Computed values

At the detailed balance with unit sticking on rev-vdW-DF2 level, Ir(C2H4)2(acac) on Ir(111) (acac: acetylacetonate) (remark: this method missed its lab check on binding energies) shows a desorption rate constant at 200 °C, log10(k/s⁻¹) of -6.1, a desorption rate constant at 300 °C, log10(k/s⁻¹) of -1.5 and a desorption rate constant at 400 °C, log10(k/s⁻¹) of 1.6. According to detailed balance with unit sticking on rev-vdW-DF2, TiCpCl3 adsorbed on Al-terminated Al3Ti(110) (remark: this method missed its lab check on binding energies) has a desorption rate constant at 200 °C, log10(k/s⁻¹) of 7.6, a desorption rate constant at 300 °C, log10(k/s⁻¹) of 9.1 and a desorption rate constant at 400 °C, log10(k/s⁻¹) of 10.2. At the detailed balance with unit sticking on optB88-vdW//rev-vdW-DF2 level, RhH(PF3)4 on Rh(111) (remark: the same calculation in rev-vdW-DF2 missed its lab check on binding energies; an adsorbed state has a lower form, perhaps behind a barrier) shows a desorption rate constant at 200 °C, log10(k/s⁻¹) of 6.0, a desorption rate constant at 300 °C, log10(k/s⁻¹) of 8.3 and a desorption rate constant at 400 °C, log10(k/s⁻¹) of 9.9. According to detailed balance with unit sticking on rev-vdW-DF2, Ti(N(CH3)2)4 adsorbed on Si-terminated C49-TiSi2(021) (axes a < c < b) (remark: this method missed its lab check on binding energies) has a desorption rate constant at 200 °C, log10(k/s⁻¹) of 6.2, a desorption rate constant at 300 °C, log10(k/s⁻¹) of 9.2 and a desorption rate constant at 400 °C, log10(k/s⁻¹) of 11.3. According to detailed balance with unit sticking on optB88-vdW//rev-vdW-DF2, AlH2F adsorbed on Al/Co-terminated CoAl(110) (remark: the same calculation in rev-vdW-DF2 missed its lab check on binding energies) has a desorption rate constant at 200 °C, log10(k/s⁻¹) of -18.0, a desorption rate constant at 300 °C, log10(k/s⁻¹) of -12.1 and a desorption rate constant at 400 °C, log10(k/s⁻¹) of -8.0. According to detailed balance with unit sticking on RPBE//rev-vdW-DF2, Mo(321) with adsorbed cyclo-C(CH2CH3)CH2CH2CHCHCH (remark: the same calculation in rev-vdW-DF2 missed its lab check on binding energies) has a desorption rate constant at 200 °C, log10(k/s⁻¹) of 6.3, a desorption rate constant at 300 °C, log10(k/s⁻¹) of 8.5 and a desorption rate constant at 400 °C, log10(k/s⁻¹) of 10.0. At the detailed balance with unit sticking on rev-vdW-DF2 level, AlH(CH3)Br/γ-TiAl(110) (Al-terminated) (remark: this method missed its lab check on binding energies; some starts fell apart, so it may be short-lived) shows a desorption rate constant at 200 °C, log10(k/s⁻¹) of -1.1, a desorption rate constant at 300 °C, log10(k/s⁻¹) of 2.1 and a desorption rate constant at 400 °C, log10(k/s⁻¹) of 4.4. According to detailed balance with unit sticking on RPBE//rev-vdW-DF2, AlH2(N(CH3)2)* on Al-terminated Al3Ta(110) (remark: the same calculation in rev-vdW-DF2 missed its lab check on binding energies) has a desorption rate constant at 200 °C, log10(k/s⁻¹) of 2.3, a desorption rate constant at 300 °C, log10(k/s⁻¹) of 5.1 and a desorption rate constant at 400 °C, log10(k/s⁻¹) of 7.0. According to detailed balance with unit sticking on RPBE//rev-vdW-DF2, I atom adsorbed on the Ru(0001) surface (remark: the same calculation in rev-vdW-DF2 missed its lab check on binding energies) has a desorption rate constant at 200 °C, log10(k/s⁻¹) of -17.0, a desorption rate constant at 300 °C, log10(k/s⁻¹) of -11.6 and a desorption rate constant at 400 °C, log10(k/s⁻¹) of -7.8. At the detailed balance with unit sticking on rev-vdW-DF2 level, AlF adsorbed on the Al/Ni-terminated NiAl(110) surface (remark: this method missed its lab check on binding energies) shows a desorption rate constant at 200 °C, log10(k/s⁻¹) of -6.6, a desorption rate constant at 300 °C, log10(k/s⁻¹) of -2.7 and a desorption rate constant at 400 °C, log10(k/s⁻¹) of 0.0. According to detailed balance with unit sticking on rev-vdW-DF2, the Si-terminated HfSi(210) slab (bulk axes b < c < a) with adsorbed cyclic CH2CH2CH2CHCH (remark: this method missed its lab check on binding energies) has a desorption rate constant at 200 °C, log10(k/s⁻¹) of 7.3, a desorption rate constant at 300 °C, log10(k/s⁻¹) of 8.9 and a desorption rate constant at 400 °C, log10(k/s⁻¹) of 10.0. At the detailed balance with unit sticking on rev-vdW-DF2 level, HN(CH3)2 adsorbed on Al-terminated θ-CuAl2(001) (remark: this method missed its lab check on binding energies) shows a desorption rate constant at 200 °C, log10(k/s⁻¹) of 5.0, a desorption rate constant at 300 °C, log10(k/s⁻¹) of 7.0 and a desorption rate constant at 400 °C, log10(k/s⁻¹) of 8.4. At the detailed balance with unit sticking on optB88-vdW//rev-vdW-DF2 level, SiHCl3 adsorbed on W(110) (remark: the same calculation in rev-vdW-DF2 missed its lab check on binding energies; some starts fell apart, so it may be short-lived) shows a desorption rate constant at 200 °C, log10(k/s⁻¹) of 10.5, a desorption rate constant at 300 °C, log10(k/s⁻¹) of 11.4 and a desorption rate constant at 400 °C, log10(k/s⁻¹) of 12.0. According to detailed balance with unit sticking on r²SCAN+rVV10//rev-vdW-DF2, AlH2Cp adsorbed on Al/Ir-terminated IrAl(110) (remark: the same calculation in rev-vdW-DF2 missed its lab check on binding energies; a bond is so stretched that an adsorbate may be little more than its pieces) has a desorption rate constant at 200 °C, log10(k/s⁻¹) of -30.2, a desorption rate constant at 300 °C, log10(k/s⁻¹) of -21.5 and a desorption rate constant at 400 °C, log10(k/s⁻¹) of -15.5. According to detailed balance with unit sticking on r²SCAN+rVV10//rev-vdW-DF2, EtCpH adsorbed on Ni/Si-terminated NiSi(010) (axes b < a < c) (EtCpH: 1-ethylcyclopentadiene) (remark: the same calculation in rev-vdW-DF2 missed its lab check on binding energies) has a desorption rate constant at 200 °C, log10(k/s⁻¹) of -10.3, a desorption rate constant at 300 °C, log10(k/s⁻¹) of -5.2 and a desorption rate constant at 400 °C, log10(k/s⁻¹) of -1.6. At the detailed balance with unit sticking on rev-vdW-DF2 level, surface-bound cyclo[CH(SiH3)CHCHCHCH] on the Si-terminated RhSi(011) slab (MnP-type bulk cell with b < a < c) (remark: this method missed its lab check on binding energies; a pose with a barely broken bond is lower; some starts fell apart, so it may be short-lived) shows a desorption rate constant at 200 °C, log10(k/s⁻¹) of 0.2, a desorption rate constant at 300 °C, log10(k/s⁻¹) of 3.6 and a desorption rate constant at 400 °C, log10(k/s⁻¹) of 5.9.